Calculated properties

crystal; symmetry; case; method; remark; result
NiAg; #123; -2.4% uniaxial strain along [001]; LDA (VWN); -; "mean density of states in a window of roughly ±0.2 eV centred on E_F 1.500 states/eV per atom; mean Fermi speed 2.478 10⁵ m/s; spin polarization near the Fermi level -51.89 %; largest local magnetic moment (spin contribution) 0.272 μB"
ReMoS2Se2; #156; -; r2SCAN+rVV10; -; mean density of states in a window of roughly ±0.2 eV centred on E_F 0.473 states/eV per atom
cubic Pb2CoTeO6; -; -; GGA-PBE; "not the ground state; doubtful"; mean density of states in a window of roughly ±0.2 eV centred on E_F 0.728 states/eV per atom
Ba2BiNbO6; P4/mmm; on the lattice of Sr2BiNbO6; GGA-PBE; -; mean density of states in a window of roughly ±0.2 eV centred on E_F 0.130 states/eV per atom
MnCoPt3Fe3; P-4m2; -; WC; -; "mean density of states in a window of roughly ±0.2 eV centred on E_F 0.748 states/eV per atom; spin polarization near the Fermi level -31.04 %; largest local magnetic moment (spin contribution) 3.551 μB"
BiAuAsBr; #160; -0.8% uniaxial strain along [1-100]; DFT-LDA; -; mean density of states in a window of roughly ±0.2 eV centred on E_F 0.133 states/eV per atom
NbHfSr2O6; #123; at 9 GPa; r²SCAN; -; mean density of states in a window of roughly ±0.2 eV centred on E_F 0.212 states/eV per atom
Zr6BSn2; #189; -; LAK; doubtful; mean density of states in a window of roughly ±0.2 eV centred on E_F 0.485 states/eV per atom
FeBiS3; #160; at 8 GPa; GGA-PBE; -; "mean density of states in a window of roughly ±0.2 eV centred on E_F 0.659 states/eV per atom; spin polarization near the Fermi level -21.14 %; largest local magnetic moment (spin contribution) 1.231 μB"
Nb4TaN5; #166; at 4 GPa; GGA-PBE; -; mean density of states in a window of roughly ±0.2 eV centred on E_F 0.443 states/eV per atom
CoRuSi4; #123; -; LAK; -; mean density of states in a window of roughly ±0.2 eV centred on E_F 0.350 states/eV per atom
Co3PdGeSi3; #146; -; GGA-PBEsol; -; mean density of states in a window of roughly ±0.2 eV centred on E_F 0.427 states/eV per atom